Simulation summary

| formula | space group | functional | remark | lowest optical phonon at the zone centre (negative if imaginary) [cm⁻¹] |
|---|---|---|---|---|
| tetragonal Hf4SnGe | P4/mcc | SevenNet-0 (machine-learned potential) | - | 47.53 |
| orthorhombic SnSi3C2Ge2 | Fmm2 | MACE-MPA-0 (machine-learned potential) | doubtful: it relaxed to a cell whose proportions differ from the given one's by over 8% | 56.98 |
| cubic LiScPdSn | F-43m | PET-OMAD-S (machine-learned potential) | - | 144.1 |
| tetragonal LaRuPdSi2 | I-4m2 | PBEsol | - | 122.4 |
| tetragonal YCo4Sn6 | I-42m | PBEsol | - | 60.98 |
| monoclinic YAgSnTe3 | P21/m | PET-OMAD-S (machine-learned potential) | - | 12.26 |
| tetragonal VMoTaO6 | P-421m | MACE-MPA-0 (machine-learned potential) | doubtful: it relaxed to a cell whose proportions differ from the given one's by over 8% | 81.44 |
| hexagonal Mg4Zn3 | P63/m | MACE-MPA-0 (machine-learned potential) | - | 52.05 |
| rhombohedral PtAuAg2 | R-3m | PET-OMat-S (machine-learned potential) | - | 36.99 |
| Ca2MgNi2 | Immm | WC | - | 128.9 |
| tetragonal TaVMo | P4/nmm | MACE-MPA-0 (machine-learned potential) | - | 78.65 |
| tetragonal Sc4PdAg3 | P4/mmm | PET-OMat-S (machine-learned potential) | - | 55.77 |